First-principles data

We ran r2SCAN-D4//ωB97X-D3(BJ) on the gas-phase electron-impact dissociative ionization e + GaCl2(NSi2H6) → GaCl(NSi2H6)⁺ + Cl + 2e (remark: not checked against measurements) and found that its thermochemical threshold at 0 K is 11.63 eV. When the gas-phase dissociative electron attachment e⁻ + SnMe3(OAc) → SnMe3 + OAc⁻ is calculated with ωB97M-V//ωB97X-D3(BJ) (remark: not checked against measurements), the thermochemical threshold at 0 K is 0.99 eV. When the gas-phase ion-pair formation e⁻ + GaHMe → GaH⁺ + CH3⁻ + e⁻ is calculated with B2GP-PLYP-D3(BJ)//ωB97X-D3(BJ) (remark: not checked against measurements), the thermochemical threshold at 0 K is 9.86 eV. When the gas-phase dissociative ionization e⁻ + HfH(NMe2)2 → HfH(NMe2) + NMe2⁺ + 2 e⁻ is calculated with PBE0-D3(BJ)//ωB97X-D3(BJ) (remark: not checked against measurements; the spin-orbit correction may lower a closed shell slightly too much; a ground state's spin is unsure; the ion is taken intact, though it has a lower isomer), the thermochemical threshold at 0 K is 12.69 eV. We ran B2GP-PLYP-D3(BJ)//ωB97X-D3(BJ) on the gas-phase ion-pair formation e⁻ + Zn(OH)(Me-amd) → Zn(Me-amd)⁺ + OH⁻ + e⁻ (Me-amd: N,N'-dimethylacetamidinato) (remark: not checked against measurements) and found that its thermochemical threshold at 0 K is 9.02 eV. When the gas-phase ion-pair formation e⁻ + FeCpH(CO) → FeCp(CO)⁺ + H⁻ + e⁻ is calculated with B2GP-PLYP-D3(BJ)//ωB97X-D3(BJ) (remark: not checked against measurements; a ground state's spin is unsure), the thermochemical threshold at 0 K is 8.95 eV. When the gas-phase ion-pair formation e⁻ + (SiMe2OMe)2O → CH3OSi(CH3)2OSi(CH3)2OCH2⁺ (rearranged) + H⁻ + e⁻ (parent molecule: 1,3-dimethoxytetramethyldisiloxane) is calculated with B2GP-PLYP-D3(BJ)//ωB97X-D3(BJ) (remark: not checked against measurements), the thermochemical threshold at 0 K is 9.23 eV. When the gas-phase dissociative electron attachment e⁻ + Bi(OMe)3 → Bi(OMe)2 + OCH3⁻ is calculated with r2SCAN-D4//ωB97X-D3(BJ) (remark: not checked against measurements), the thermochemical threshold at 0 K is 1.22 eV. When the gas-phase dissociative electron attachment e⁻ + SiH(NHMe) → SiH + NHMe⁻ is calculated with ωB97M-V//ωB97X-D3(BJ) (remark: not checked against measurements), the thermochemical threshold at 0 K is 3.97 eV. We ran B2GP-PLYP-D3(BJ)//ωB97X-D3(BJ) on the gas-phase ion-pair formation e⁻ + ZnEt2 → ZnEt⁻ + C2H5⁺ + e⁻ (remark: not checked against measurements) and found that its thermochemical threshold at 0 K is 10.09 eV. We ran B2GP-PLYP-D3(BJ)//ωB97X-D3(BJ) on the gas-phase dissociative ionization e⁻ + BCpCl2 → BCpCl + Cl⁺ + 2 e⁻ (remark: not checked against measurements) and found that its thermochemical threshold at 0 K is 17.92 eV. We ran PBE0-D3(BJ)//ωB97X-D3(BJ) on the gas-phase dissociative ionization e⁻ + Zn(allyl)2 → Zn(allyl)⁺ + allyl + 2 e⁻ (remark: not checked against measurements) and found that its thermochemical threshold at 0 K is 9.15 eV. We ran r2SCAN-D4//ωB97X-D3(BJ) on the gas-phase ion-pair formation e⁻ + BMe(NEt2) → BMe⁺ + NEt2⁻ + e⁻ (remark: not checked against measurements) and found that its thermochemical threshold at 0 K is 12.03 eV. We ran ωB97M-V//ωB97X-D3(BJ) on the gas-phase dissociative electron attachment e⁻ + InHEt → InEt + H⁻ (remark: not checked against measurements) and found that its thermochemical threshold at 0 K is 0.71 eV. We ran r2SCAN-D4//ωB97X-D3(BJ) on the gas-phase dissociative electron attachment e⁻ + GeH2(iBu) → GeH(iBu)⁻ + H (remark: not checked against measurements) and found that its thermochemical threshold at 0 K is 1.47 eV. We ran B2GP-PLYP-D3(BJ)//ωB97X-D3(BJ) on the gas-phase reaction e + InH2Br → InHBr + H⁺ + 2e (remark: not checked against measurements) and found that its thermochemical threshold at 0 K is 16.37 eV. We ran B2GP-PLYP-D3(BJ)//ωB97X-D3(BJ) on the gas-phase dissociative ionization e⁻ + TiF4(OMe2) → TiF3(OMe2)⁺ + F + 2 e⁻ (remark: not checked against measurements) and found that its thermochemical threshold at 0 K is 12.32 eV. We ran ωB97M-V//ωB97X-D3(BJ) on the dissociative attachment of a free electron to POCl3 (gas phase, products PCl3⁻ and O) (remark: not checked against measurements) and found that its thermochemical threshold at 0 K is 3.93 eV. We ran B2GP-PLYP-D3(BJ)//ωB97X-D3(BJ) on e + Hf(NH2) → Hf+ + NH2- + e (ion-pair production, gas phase) (remark: not checked against measurements; an atom's spin-orbit lowering may be too small) and found that its thermochemical threshold at 0 K is 10.27 eV. When the gas-phase dissociative ionization e⁻ + Si(CH2SiMe3)Cl3 → Si(CH2SiMe3)Cl2 + Cl⁺ + 2 e⁻ is calculated with r2SCAN-D4//ωB97X-D3(BJ) (remark: not checked against measurements), the thermochemical threshold at 0 K is 17.67 eV. When the gas-phase dissociative electron attachment e⁻ + Zr(NH2)(NMe2) → Zr(NMe2) + NH2⁻ is calculated with r2SCAN-D4//ωB97X-D3(BJ) (remark: not checked against measurements; a ground state's spin is unsure), the thermochemical threshold at 0 K is 3.78 eV. We ran B2GP-PLYP-D3(BJ)//ωB97X-D3(BJ) on the gas-phase DEA reaction GaFCl + e⁻ → GaF + Cl⁻ (remark: not checked against measurements) and found that its thermochemical threshold at 0 K is -1.66 eV. We ran B2GP-PLYP-D3(BJ)//ωB97X-D3(BJ) on the gas-phase ion-pair formation e⁻ + RhCp(C2H4)(CO) → RhCp(C2H4)⁻ + CO⁺ + e⁻ (remark: not checked against measurements) and found that its thermochemical threshold at 0 K is 15.42 eV. When gas-phase dissociative attachment (e + ZrCl3(O2CH) → O2CH + ZrCl3⁻) is calculated with ωB97M-V//ωB97X-D3(BJ) (remark: not checked against measurements; a ground state's spin is unsure), the thermochemical threshold at 0 K is 3.87 eV.